According to SevenNet-l3i5 (machine-learned potential), VNi2Ge (P21/m) has an E_f of -0.24 eV/atom.
According to rev-vdW-DF2, NiMnS2 (P-4m2) has an E_f of -0.60 eV/atom.
According to rVV10, IrOBr (Pmmn) has an E_f of -0.42 eV/atom.
According to r²SCAN, Ru6Ir (R-3m) has an E_f of 0.08 eV/atom.